Relaxed structures from a DFT study of C2H4 adsorbed on Ir(211) precovered with 4.4 CO per nm²

They can include metastable forms and reference structures, such as a clean host or a free molecule. Learned potentials proposed many of the starting structures, and made any amorphous part.

A slab (C8Ir120O8), relaxed in rev-vdW-DF2 with the first 60 atoms held:
136
Lattice="13.643 0 0 -2.7286 13.3674 0 0 0 25" pbc="T T F"
Ir 6.822 0 6
Ir -0.273 1.337 6
Ir 6.276 2.674 6
Ir -0.819 4.01 6
Ir 5.73 5.347 6
Ir -1.364 6.684 6
Ir 5.184 8.02 6
Ir -1.91 9.357 6
Ir 4.639 10.694 6
Ir -2.456 12.031 6
Ir 2.183 0.446 6.788
Ir 8.732 1.782 6.788
Ir 1.637 3.119 6.788
Ir 8.186 4.456 6.788
Ir 1.091 5.792 6.788
Ir 7.64 7.129 6.788
Ir 0.546 8.466 6.788
Ir 7.094 9.803 6.788
Ir 0 11.139 6.788
Ir 6.549 12.476 6.788
Ir 11.187 0.891 7.575
Ir 4.093 2.228 7.575
Ir 10.642 3.565 7.575
Ir 3.547 4.901 7.575
Ir 10.096 6.238 7.575
Ir 3.002 7.575 7.575
Ir 9.55 8.912 7.575
Ir 2.456 10.248 7.575
Ir 9.004 11.585 7.575
Ir 1.91 12.922 7.575
Ir 0 0 8.363
Ir 6.549 1.337 8.363
Ir -0.546 2.674 8.363
Ir 6.003 4.01 8.363
Ir -1.091 5.347 8.363
Ir 5.457 6.684 8.363
Ir -1.637 8.02 8.363
Ir 4.912 9.357 8.363
Ir -2.183 10.694 8.363
Ir 4.366 12.031 8.363
Ir 9.004 0.446 9.151
Ir 1.91 1.782 9.151
Ir 8.459 3.119 9.151
Ir 1.364 4.456 9.151
Ir 7.913 5.792 9.151
Ir 0.819 7.129 9.151
Ir 7.367 8.466 9.151
Ir 0.273 9.803 9.151
Ir 6.822 11.139 9.151
Ir -0.273 12.476 9.151
Ir 4.366 0.891 9.938
Ir 10.914 2.228 9.938
Ir 3.82 3.565 9.938
Ir 10.369 4.901 9.938
Ir 3.274 6.238 9.938
Ir 9.823 7.575 9.938
Ir 2.729 8.912 9.938
Ir 9.277 10.248 9.938
Ir 2.183 11.585 9.938
Ir 8.732 12.922 9.938
Ir 13.344 1.334 10.711
Ir 6.252 2.672 10.709
Ir 12.795 4.006 10.716
Ir 5.707 5.343 10.711
Ir 12.247 6.681 10.723
Ir 5.158 8.016 10.715
Ir 11.706 9.351 10.715
Ir 4.604 10.69 10.725
Ir 11.164 12.025 10.71
Ir 4.064 13.359 10.715
Ir 2.153 0.435 11.467
Ir 8.701 1.782 11.464
Ir 1.606 3.114 11.46
Ir 8.158 4.454 11.473
Ir 1.065 5.793 11.462
Ir 7.614 7.122 11.47
Ir 0.523 8.462 11.47
Ir 7.07 9.792 11.463
Ir -0.025 11.131 11.471
Ir 6.521 12.469 11.46
Ir 11.19 0.889 12.264
Ir 4.105 2.231 12.269
Ir 10.648 3.579 12.281
Ir 3.554 4.902 12.268
Ir 10.104 6.24 12.321
Ir 3.015 7.588 12.286
Ir 9.564 8.905 12.285
Ir 2.454 10.247 12.316
Ir 9.015 11.588 12.27
Ir 1.919 12.916 12.281
Ir 0.009 0.003 13.105
Ir 6.554 1.334 13.108
Ir -0.541 2.679 13.126
Ir 6.007 4.012 13.107
Ir -1.087 5.348 13.118
Ir 5.459 6.687 13.11
Ir -1.638 8.021 13.12
Ir 4.916 9.359 13.118
Ir -2.181 10.69 13.11
Ir 4.37 12.031 13.134
Ir 8.957 0.432 13.768
Ir 1.866 1.782 13.769
Ir 8.431 3.108 13.788
Ir 1.317 4.441 13.768
Ir 7.871 5.786 13.787
Ir 0.789 7.12 13.785
Ir 7.334 8.463 13.786
Ir 0.226 9.796 13.786
Ir 6.775 11.136 13.768
Ir -0.304 12.474 13.788
Ir 4.252 0.921 14.537
Ir 10.82 2.156 14.533
Ir 3.177 6.165 14.539
Ir 9.161 10.279 14.54
Ir 10.301 4.876 14.592
Ir 9.748 7.572 14.595
Ir 2.66 8.888 14.592
Ir 2.112 11.581 14.59
Ir 3.8 3.561 14.664
Ir 8.713 12.921 14.661
C 11.696 1.092 16.021
C 4.657 2.246 16.015
C 4.059 5.105 16.022
C 9.567 11.604 16.016
C 10.54 4.634 16.43
C 9.869 7.891 16.432
C 2.9 8.641 16.428
C 2.249 11.903 16.426
O 12.13 1.269 17.098
O 5.14 2.259 17.085
O 4.501 5.279 17.096
O 10.052 11.62 17.085
O 10.7 4.528 17.569
O 9.971 8.054 17.571
O 3.059 8.531 17.567
O 2.363 12.067 17.564

A slab (C8Ir120O8), relaxed in rev-vdW-DF2 with the first 60 atoms held:
136
Lattice="13.643 0 0 -2.7286 13.3674 0 0 0 25" pbc="T T F"
Ir 6.822 0 6
Ir -0.273 1.337 6
Ir 6.276 2.674 6
Ir -0.819 4.01 6
Ir 5.73 5.347 6
Ir -1.364 6.684 6
Ir 5.184 8.02 6
Ir -1.91 9.357 6
Ir 4.639 10.694 6
Ir -2.456 12.031 6
Ir 2.183 0.446 6.788
Ir 8.732 1.782 6.788
Ir 1.637 3.119 6.788
Ir 8.186 4.456 6.788
Ir 1.091 5.792 6.788
Ir 7.64 7.129 6.788
Ir 0.546 8.466 6.788
Ir 7.094 9.803 6.788
Ir 0 11.139 6.788
Ir 6.549 12.476 6.788
Ir 11.187 0.891 7.575
Ir 4.093 2.228 7.575
Ir 10.642 3.565 7.575
Ir 3.547 4.901 7.575
Ir 10.096 6.238 7.575
Ir 3.002 7.575 7.575
Ir 9.55 8.912 7.575
Ir 2.456 10.248 7.575
Ir 9.004 11.585 7.575
Ir 1.91 12.922 7.575
Ir 0 0 8.363
Ir 6.549 1.337 8.363
Ir -0.546 2.674 8.363
Ir 6.003 4.01 8.363
Ir -1.091 5.347 8.363
Ir 5.457 6.684 8.363
Ir -1.637 8.02 8.363
Ir 4.912 9.357 8.363
Ir -2.183 10.694 8.363
Ir 4.366 12.031 8.363
Ir 9.004 0.446 9.151
Ir 1.91 1.782 9.151
Ir 8.459 3.119 9.151
Ir 1.364 4.456 9.151
Ir 7.913 5.792 9.151
Ir 0.819 7.129 9.151
Ir 7.367 8.466 9.151
Ir 0.273 9.803 9.151
Ir 6.822 11.139 9.151
Ir -0.273 12.476 9.151
Ir 4.366 0.891 9.938
Ir 10.914 2.228 9.938
Ir 3.82 3.565 9.938
Ir 10.369 4.901 9.938
Ir 3.274 6.238 9.938
Ir 9.823 7.575 9.938
Ir 2.729 8.912 9.938
Ir 9.277 10.248 9.938
Ir 2.183 11.585 9.938
Ir 8.732 12.922 9.938
Ir 13.347 1.331 10.713
Ir 6.245 2.672 10.722
Ir 12.801 4.008 10.711
Ir 5.698 5.341 10.726
Ir 12.249 6.681 10.724
Ir 5.155 8.015 10.723
Ir 11.7 9.349 10.723
Ir 4.614 10.69 10.714
Ir 11.156 12.027 10.722
Ir 4.068 13.362 10.71
Ir 2.158 0.446 11.463
Ir 8.701 1.776 11.46
Ir 1.615 3.117 11.467
Ir 8.161 4.457 11.463
Ir 1.073 5.786 11.468
Ir 7.619 7.127 11.468
Ir 0.523 8.455 11.463
Ir 7.075 9.795 11.468
Ir -0.032 11.132 11.459
Ir 6.524 12.464 11.463
Ir 11.194 0.897 12.267
Ir 4.1 2.228 12.309
Ir 10.655 3.566 12.269
Ir 3.55 4.904 12.313
Ir 10.1 6.236 12.31
Ir 3.01 7.578 12.312
Ir 9.554 8.913 12.314
Ir 2.461 10.25 12.267
Ir 9.011 11.589 12.309
Ir 1.919 12.922 12.267
Ir 0.007 0 13.121
Ir 6.554 1.339 13.11
Ir -0.541 2.673 13.124
Ir 6.011 4.013 13.127
Ir -1.087 5.35 13.116
Ir 5.463 6.683 13.124
Ir -1.63 8.025 13.127
Ir 4.916 9.358 13.116
Ir -2.175 10.694 13.116
Ir 4.372 12.033 13.129
Ir 8.969 0.443 13.775
Ir 1.866 1.775 13.78
Ir 8.428 3.106 13.775
Ir 1.321 4.445 13.786
Ir 7.871 5.782 13.781
Ir 0.775 7.122 13.781
Ir 7.325 8.46 13.786
Ir 0.239 9.803 13.776
Ir 6.776 11.136 13.78
Ir -0.303 12.465 13.774
Ir 10.807 2.206 14.495
Ir 2.078 11.564 14.493
Ir 4.307 0.848 14.586
Ir 3.749 3.543 14.593
Ir 10.31 4.859 14.588
Ir 3.189 6.228 14.598
Ir 9.742 7.551 14.596
Ir 2.658 8.929 14.589
Ir 9.201 10.242 14.593
Ir 8.661 12.939 14.587
C 11.516 0.097 16.375
C 4.611 0.426 16.379
C 3.913 3.433 16.448
C 10.643 4.443 16.378
C 2.797 9.446 16.377
C 9.29 10.415 16.449
C 3.21 6.382 16.457
C 9.829 7.427 16.455
O 4.81 0.209 17.499
O 11.624 0.381 17.492
O 10.864 4.234 17.495
O 2.915 9.728 17.494
O 4.031 3.38 17.596
O 3.228 6.467 17.61
O 9.885 7.362 17.608
O 9.364 10.512 17.598

A slab (C8Ir120O8), relaxed in rev-vdW-DF2 with the first 60 atoms held:
136
Lattice="13.643 0 0 -2.7286 13.3674 0 0 0 25" pbc="T T F"
Ir 6.822 0 6
Ir -0.273 1.337 6
Ir 6.276 2.674 6
Ir -0.819 4.01 6
Ir 5.73 5.347 6
Ir -1.364 6.684 6
Ir 5.184 8.02 6
Ir -1.91 9.357 6
Ir 4.639 10.694 6
Ir -2.456 12.031 6
Ir 2.183 0.446 6.788
Ir 8.732 1.782 6.788
Ir 1.637 3.119 6.788
Ir 8.186 4.456 6.788
Ir 1.091 5.792 6.788
Ir 7.64 7.129 6.788
Ir 0.546 8.466 6.788
Ir 7.094 9.803 6.788
Ir 0 11.139 6.788
Ir 6.549 12.476 6.788
Ir 11.187 0.891 7.575
Ir 4.093 2.228 7.575
Ir 10.642 3.565 7.575
Ir 3.547 4.901 7.575
Ir 10.096 6.238 7.575
Ir 3.002 7.575 7.575
Ir 9.55 8.912 7.575
Ir 2.456 10.248 7.575
Ir 9.004 11.585 7.575
Ir 1.91 12.922 7.575
Ir 0 0 8.363
Ir 6.549 1.337 8.363
Ir -0.546 2.674 8.363
Ir 6.003 4.01 8.363
Ir -1.091 5.347 8.363
Ir 5.457 6.684 8.363
Ir -1.637 8.02 8.363
Ir 4.912 9.357 8.363
Ir -2.183 10.694 8.363
Ir 4.366 12.031 8.363
Ir 9.004 0.446 9.151
Ir 1.91 1.782 9.151
Ir 8.459 3.119 9.151
Ir 1.364 4.456 9.151
Ir 7.913 5.792 9.151
Ir 0.819 7.129 9.151
Ir 7.367 8.466 9.151
Ir 0.273 9.803 9.151
Ir 6.822 11.139 9.151
Ir -0.273 12.476 9.151
Ir 4.366 0.891 9.938
Ir 10.914 2.228 9.938
Ir 3.82 3.565 9.938
Ir 10.369 4.901 9.938
Ir 3.274 6.238 9.938
Ir 9.823 7.575 9.938
Ir 2.729 8.912 9.938
Ir 9.277 10.248 9.938
Ir 2.183 11.585 9.938
Ir 8.732 12.922 9.938
Ir 6.791 -0.001 10.716
Ir 13.346 1.333 10.71
Ir 6.242 2.667 10.724
Ir 12.802 4.004 10.71
Ir 5.703 5.343 10.714
Ir 12.248 6.682 10.716
Ir 5.16 8.017 10.71
Ir 11.699 9.35 10.724
Ir 4.616 10.688 10.71
Ir 11.16 12.027 10.714
Ir 2.156 0.442 11.471
Ir 8.704 1.777 11.46
Ir 1.61 3.112 11.474
Ir 8.159 4.454 11.463
Ir 1.063 5.782 11.463
Ir 7.614 7.126 11.471
Ir 0.518 8.461 11.46
Ir 7.067 9.796 11.474
Ir -0.027 11.138 11.463
Ir 6.52 12.466 11.463
Ir 11.194 0.893 12.267
Ir 4.091 2.23 12.316
Ir 10.652 3.567 12.27
Ir 3.566 4.895 12.287
Ir 10.102 6.249 12.28
Ir 3.008 7.577 12.267
Ir 9.548 8.914 12.316
Ir 2.466 10.25 12.27
Ir 9.023 11.579 12.287
Ir 1.916 12.932 12.28
Ir 6.553 1.338 13.134
Ir -0.541 2.674 13.106
Ir 6.006 4.011 13.118
Ir -1.087 5.353 13.109
Ir 5.459 6.681 13.11
Ir -1.633 8.021 13.134
Ir 4.916 9.358 13.106
Ir -2.179 10.694 13.118
Ir 4.37 12.036 13.109
Ir -2.727 13.364 13.11
Ir 8.957 0.441 13.768
Ir 1.866 1.773 13.788
Ir 8.413 3.105 13.768
Ir 1.334 4.457 13.787
Ir 7.881 5.784 13.786
Ir 0.771 7.125 13.768
Ir 7.323 8.457 13.788
Ir 0.228 9.789 13.768
Ir 6.791 11.14 13.787
Ir -0.305 12.467 13.786
Ir 10.273 4.83 14.537
Ir 3.159 6.269 14.538
Ir 2.088 11.514 14.537
Ir 8.616 12.953 14.538
Ir 4.298 0.866 14.59
Ir 3.747 3.56 14.593
Ir 9.755 7.549 14.59
Ir 9.204 10.244 14.593
Ir 10.894 2.224 14.664
Ir 2.708 8.908 14.664
C 11.762 0.913 16.011
C 11.136 3.764 16.028
C 3.575 7.596 16.012
C 2.952 10.448 16.027
C 4.541 0.627 16.427
C 3.865 3.881 16.43
C 9.998 7.31 16.427
C 9.322 10.565 16.43
O 12.258 0.929 17.076
O 11.562 3.936 17.109
O 4.069 7.612 17.077
O 3.379 10.621 17.107
O 4.703 0.522 17.566
O 3.964 4.045 17.569
O 10.16 7.205 17.566
O 9.422 10.728 17.569

A slab (C8Ir120O8), relaxed in rev-vdW-DF2 with the first 60 atoms held:
136
Lattice="13.643 0 0 -2.7286 13.3674 0 0 0 25" pbc="T T F"
Ir 6.822 0 6
Ir -0.273 1.337 6
Ir 6.276 2.674 6
Ir -0.819 4.01 6
Ir 5.73 5.347 6
Ir -1.364 6.684 6
Ir 5.184 8.02 6
Ir -1.91 9.357 6
Ir 4.639 10.694 6
Ir -2.456 12.031 6
Ir 2.183 0.446 6.788
Ir 8.732 1.782 6.788
Ir 1.637 3.119 6.788
Ir 8.186 4.456 6.788
Ir 1.091 5.792 6.788
Ir 7.64 7.129 6.788
Ir 0.546 8.466 6.788
Ir 7.094 9.803 6.788
Ir 0 11.139 6.788
Ir 6.549 12.476 6.788
Ir 11.187 0.891 7.575
Ir 4.093 2.228 7.575
Ir 10.642 3.565 7.575
Ir 3.547 4.901 7.575
Ir 10.096 6.238 7.575
Ir 3.002 7.575 7.575
Ir 9.55 8.912 7.575
Ir 2.456 10.248 7.575
Ir 9.004 11.585 7.575
Ir 1.91 12.922 7.575
Ir 0 0 8.363
Ir 6.549 1.337 8.363
Ir -0.546 2.674 8.363
Ir 6.003 4.01 8.363
Ir -1.091 5.347 8.363
Ir 5.457 6.684 8.363
Ir -1.637 8.02 8.363
Ir 4.912 9.357 8.363
Ir -2.183 10.694 8.363
Ir 4.366 12.031 8.363
Ir 9.004 0.446 9.151
Ir 1.91 1.782 9.151
Ir 8.459 3.119 9.151
Ir 1.364 4.456 9.151
Ir 7.913 5.792 9.151
Ir 0.819 7.129 9.151
Ir 7.367 8.466 9.151
Ir 0.273 9.803 9.151
Ir 6.822 11.139 9.151
Ir -0.273 12.476 9.151
Ir 4.366 0.891 9.938
Ir 10.914 2.228 9.938
Ir 3.82 3.565 9.938
Ir 10.369 4.901 9.938
Ir 3.274 6.238 9.938
Ir 9.823 7.575 9.938
Ir 2.729 8.912 9.938
Ir 9.277 10.248 9.938
Ir 2.183 11.585 9.938
Ir 8.732 12.922 9.938
Ir 13.344 1.333 10.714
Ir 6.253 2.671 10.71
Ir 12.793 4.009 10.723
Ir 5.703 5.344 10.715
Ir 12.247 6.677 10.724
Ir 5.152 8.014 10.724
Ir 11.71 9.349 10.714
Ir 4.61 10.687 10.714
Ir 11.16 12.028 10.71
Ir 4.067 13.364 10.71
Ir 2.154 0.441 11.46
Ir 8.702 1.783 11.471
Ir 1.612 3.12 11.462
Ir 8.162 4.452 11.471
Ir 1.068 5.789 11.469
Ir 7.618 7.119 11.468
Ir 0.524 8.457 11.47
Ir 7.067 9.789 11.461
Ir -0.027 11.128 11.464
Ir 6.516 12.476 11.462
Ir 11.196 0.906 12.272
Ir 4.101 2.229 12.269
Ir 10.65 3.567 12.319
Ir 3.559 4.914 12.286
Ir 10.099 6.239 12.319
Ir 3.001 7.573 12.318
Ir 9.571 8.905 12.278
Ir 2.469 10.241 12.284
Ir 9.007 11.584 12.267
Ir 1.915 12.926 12.265
Ir 0.008 0.008 13.127
Ir 6.552 1.338 13.107
Ir -0.54 2.677 13.116
Ir 6.004 4.014 13.11
Ir -1.088 5.349 13.124
Ir 5.458 6.684 13.12
Ir -1.633 8.018 13.117
Ir 4.915 9.357 13.121
Ir -2.172 10.691 13.11
Ir 4.37 12.028 13.112
Ir 8.972 0.436 13.782
Ir 1.864 1.768 13.768
Ir 8.417 3.11 13.787
Ir 1.336 4.446 13.786
Ir 7.867 5.785 13.786
Ir 0.775 7.122 13.787
Ir 7.332 8.462 13.781
Ir 0.24 9.803 13.786
Ir 6.772 11.131 13.767
Ir -0.318 12.474 13.768
Ir 3.724 3.492 14.54
Ir 9.175 10.272 14.542
Ir 2.07 11.616 14.535
Ir 8.645 12.864 14.54
Ir 10.851 2.191 14.589
Ir 10.286 4.885 14.6
Ir 3.206 6.214 14.594
Ir 9.748 7.582 14.592
Ir 2.657 8.908 14.592
Ir 4.348 0.888 14.664
C 4.599 2.429 16.025
C 9.543 11.693 15.963
C 2.489 12.943 16.008
C 11.138 1.825 16.4
C 3.456 5.971 16.43
C 9.88 8.042 16.399
C 2.784 9.233 16.427
C 10.369 4.903 16.466
O 10.017 11.795 17.034
O 5.035 2.602 17.102
O 2.986 12.958 17.072
O 11.326 1.66 17.529
O 9.995 8.272 17.526
O 10.431 4.916 17.619
O 3.621 5.865 17.568
O 2.888 9.398 17.566

A slab (C10H4Ir120O8), relaxed in rev-vdW-DF2 with the first 60 atoms held:
142
Lattice="13.643 0 0 -2.7286 13.3674 0 0 0 25" pbc="T T F"
Ir 6.822 0 6
Ir -0.273 1.337 6
Ir 6.276 2.674 6
Ir -0.819 4.01 6
Ir 5.73 5.347 6
Ir -1.364 6.684 6
Ir 5.184 8.02 6
Ir -1.91 9.357 6
Ir 4.639 10.694 6
Ir -2.456 12.031 6
Ir 2.183 0.446 6.788
Ir 8.732 1.782 6.788
Ir 1.637 3.119 6.788
Ir 8.186 4.456 6.788
Ir 1.091 5.792 6.788
Ir 7.64 7.129 6.788
Ir 0.546 8.466 6.788
Ir 7.094 9.803 6.788
Ir 0 11.139 6.788
Ir 6.549 12.476 6.788
Ir 11.187 0.891 7.575
Ir 4.093 2.228 7.575
Ir 10.642 3.565 7.575
Ir 3.547 4.901 7.575
Ir 10.096 6.238 7.575
Ir 3.002 7.575 7.575
Ir 9.55 8.912 7.575
Ir 2.456 10.248 7.575
Ir 9.004 11.585 7.575
Ir 1.91 12.922 7.575
Ir 0 0 8.363
Ir 6.549 1.337 8.363
Ir -0.546 2.674 8.363
Ir 6.003 4.01 8.363
Ir -1.091 5.347 8.363
Ir 5.457 6.684 8.363
Ir -1.637 8.02 8.363
Ir 4.912 9.357 8.363
Ir -2.183 10.694 8.363
Ir 4.366 12.031 8.363
Ir 9.004 0.446 9.151
Ir 1.91 1.782 9.151
Ir 8.459 3.119 9.151
Ir 1.364 4.456 9.151
Ir 7.913 5.792 9.151
Ir 0.819 7.129 9.151
Ir 7.367 8.466 9.151
Ir 0.273 9.803 9.151
Ir 6.822 11.139 9.151
Ir -0.273 12.476 9.151
Ir 4.366 0.891 9.938
Ir 10.914 2.228 9.938
Ir 3.82 3.565 9.938
Ir 10.369 4.901 9.938
Ir 3.274 6.238 9.938
Ir 9.823 7.575 9.938
Ir 2.729 8.912 9.938
Ir 9.277 10.248 9.938
Ir 2.183 11.585 9.938
Ir 8.732 12.922 9.938
Ir 13.342 1.335 10.715
Ir 6.248 2.668 10.72
Ir 12.796 4.007 10.721
Ir 5.704 5.342 10.718
Ir 12.249 6.678 10.721
Ir 5.155 8.016 10.719
Ir 11.705 9.349 10.715
Ir 4.61 10.69 10.72
Ir 11.164 12.026 10.705
Ir 4.062 13.363 10.723
Ir 2.159 0.439 11.466
Ir 8.708 1.781 11.465
Ir 1.616 3.115 11.465
Ir 8.164 4.45 11.469
Ir 1.071 5.788 11.464
Ir 7.618 7.12 11.466
Ir 0.525 8.46 11.466
Ir 7.068 9.792 11.459
Ir -0.024 11.134 11.466
Ir 6.521 12.476 11.456
Ir 11.195 0.906 12.288
Ir 4.098 2.228 12.298
Ir 10.644 3.573 12.306
Ir 3.552 4.903 12.294
Ir 10.103 6.232 12.307
Ir 3.007 7.571 12.295
Ir 9.564 8.901 12.288
Ir 2.462 10.251 12.3
Ir 9.027 11.589 12.274
Ir 1.913 12.924 12.303
Ir 0 0.004 13.108
Ir 6.553 1.33 13.121
Ir -0.54 2.677 13.124
Ir 6.012 4.012 13.104
Ir -1.085 5.348 13.118
Ir 5.461 6.686 13.117
Ir -1.63 8.02 13.124
Ir 4.927 9.359 13.105
Ir -2.181 10.688 13.11
Ir 4.374 12.038 13.119
Ir 8.98 0.435 13.786
Ir 1.862 1.782 13.778
Ir 8.412 3.112 13.781
Ir 1.32 4.439 13.776
Ir 7.867 5.782 13.783
Ir 0.773 7.129 13.778
Ir 7.34 8.467 13.785
Ir 0.231 9.788 13.781
Ir 6.794 11.134 13.777
Ir -0.321 12.464 13.777
Ir 9.162 10.267 14.535
Ir 8.632 12.861 14.535
Ir 4.246 0.872 14.607
Ir 10.838 2.209 14.589
Ir 3.82 3.567 14.578
Ir 10.297 4.886 14.594
Ir 3.14 6.209 14.617
Ir 9.743 7.563 14.59
Ir 2.726 8.908 14.576
Ir 2.087 11.561 14.597
C 4.558 3.786 16.276
C 3.453 8.946 16.292
C 10.964 1.96 16.425
C 2.79 6.11 16.442
C 9.748 7.842 16.427
H 10.982 10.753 16.394
C 9.916 11.021 16.369
C 9.621 12.466 16.37
H 10.496 13.131 16.394
C 3.995 0.933 16.451
C 10.45 4.921 16.453
C 2.03 11.488 16.457
H 9.333 10.441 17.101
H 8.857 12.771 17.102
O 5.093 3.931 17.291
O 3.98 8.993 17.32
O 3.798 0.972 17.589
O 11.046 1.82 17.572
O 10.566 4.946 17.603
O 2.535 6.04 17.567
O 9.759 8.004 17.574
O 1.983 11.429 17.611

A slab (C10H4Ir120O8), relaxed in rev-vdW-DF2 with the first 60 atoms held:
142
Lattice="13.643 0 0 -2.7286 13.3674 0 0 0 25" pbc="T T F"
Ir 6.822 0 6
Ir -0.273 1.337 6
Ir 6.276 2.674 6
Ir -0.819 4.01 6
Ir 5.73 5.347 6
Ir -1.364 6.684 6
Ir 5.184 8.02 6
Ir -1.91 9.357 6
Ir 4.639 10.694 6
Ir -2.456 12.031 6
Ir 2.183 0.446 6.788
Ir 8.732 1.782 6.788
Ir 1.637 3.119 6.788
Ir 8.186 4.456 6.788
Ir 1.091 5.792 6.788
Ir 7.64 7.129 6.788
Ir 0.546 8.466 6.788
Ir 7.094 9.803 6.788
Ir 0 11.139 6.788
Ir 6.549 12.476 6.788
Ir 11.187 0.891 7.575
Ir 4.093 2.228 7.575
Ir 10.642 3.565 7.575
Ir 3.547 4.901 7.575
Ir 10.096 6.238 7.575
Ir 3.002 7.575 7.575
Ir 9.55 8.912 7.575
Ir 2.456 10.248 7.575
Ir 9.004 11.585 7.575
Ir 1.91 12.922 7.575
Ir 0 0 8.363
Ir 6.549 1.337 8.363
Ir -0.546 2.674 8.363
Ir 6.003 4.01 8.363
Ir -1.091 5.347 8.363
Ir 5.457 6.684 8.363
Ir -1.637 8.02 8.363
Ir 4.912 9.357 8.363
Ir -2.183 10.694 8.363
Ir 4.366 12.031 8.363
Ir 9.004 0.446 9.151
Ir 1.91 1.782 9.151
Ir 8.459 3.119 9.151
Ir 1.364 4.456 9.151
Ir 7.913 5.792 9.151
Ir 0.819 7.129 9.151
Ir 7.367 8.466 9.151
Ir 0.273 9.803 9.151
Ir 6.822 11.139 9.151
Ir -0.273 12.476 9.151
Ir 4.366 0.891 9.938
Ir 10.914 2.228 9.938
Ir 3.82 3.565 9.938
Ir 10.369 4.901 9.938
Ir 3.274 6.238 9.938
Ir 9.823 7.575 9.938
Ir 2.729 8.912 9.938
Ir 9.277 10.248 9.938
Ir 2.183 11.585 9.938
Ir 8.732 12.922 9.938
Ir 13.345 1.337 10.718
Ir 6.247 2.672 10.722
Ir 12.801 4.008 10.724
Ir 5.706 5.344 10.719
Ir 12.25 6.676 10.726
Ir 5.154 8.012 10.722
Ir 11.706 9.345 10.713
Ir 4.615 10.689 10.711
Ir 11.161 12.03 10.705
Ir 4.068 13.365 10.712
Ir 2.155 0.453 11.467
Ir 8.708 1.781 11.465
Ir 1.617 3.129 11.491
Ir 8.162 4.45 11.468
Ir 1.073 5.776 11.489
Ir 7.617 7.121 11.468
Ir 0.527 8.448 11.467
Ir 7.069 9.791 11.458
Ir -0.033 11.132 11.457
Ir 6.52 12.475 11.455
Ir 11.197 0.908 12.291
Ir 4.093 2.234 12.307
Ir 10.645 3.571 12.309
Ir 3.533 4.898 12.314
Ir 10.096 6.231 12.309
Ir 3.003 7.569 12.307
Ir 9.57 8.899 12.291
Ir 2.466 10.254 12.265
Ir 9.024 11.59 12.273
Ir 1.918 12.924 12.263
Ir 6.552 1.335 13.113
Ir 13.089 2.659 13.09
Ir 6.004 4.012 13.121
Ir 12.537 5.361 13.095
Ir 5.462 6.687 13.123
Ir -1.627 8.026 13.125
Ir 4.922 9.358 13.109
Ir -2.178 10.691 13.104
Ir 4.373 12.033 13.126
Ir -2.723 13.365 13.117
Ir 8.977 0.431 13.784
Ir 1.877 1.754 13.781
Ir 8.408 3.108 13.781
Ir 7.861 5.783 13.781
Ir 0.781 7.142 13.783
Ir 7.341 8.468 13.785
Ir 0.24 9.805 13.773
Ir 6.79 11.137 13.777
Ir -0.301 12.464 13.772
Ir 1.281 4.439 14.001
Ir 9.16 10.267 14.535
Ir 2.085 11.566 14.489
Ir 8.631 12.861 14.537
Ir 4.307 0.844 14.591
Ir 10.839 2.208 14.591
Ir 3.808 3.543 14.596
Ir 10.274 4.882 14.603
Ir 3.252 6.254 14.597
Ir 9.751 7.563 14.59
Ir 2.666 8.935 14.586
C 0.686 4.308 15.747
C 4.544 0.427 16.392
C 11.039 1.977 16.423
C 4.13 3.478 16.431
C 3.487 6.452 16.435
C 9.83 7.848 16.423
C 2.804 9.469 16.368
H 10.967 10.745 16.406
C 9.901 11.013 16.376
C 9.605 12.457 16.377
H 10.48 13.121 16.413
C 10.287 4.881 16.468
O 0.329 4.226 16.843
H 9.315 10.43 17.102
H 8.835 12.76 17.102
O 4.69 0.204 17.519
O 2.922 9.761 17.483
O 11.181 1.852 17.566
O 4.367 3.451 17.563
O 10.29 4.881 17.623
O 3.668 6.574 17.571
O 9.9 8.017 17.567
